According to mTASK, a (110) film of Zr3Se (about 8 Å thick) has an average DOS within approximately ±0.2 eV of the Fermi level of 0.781 states/eV per atom.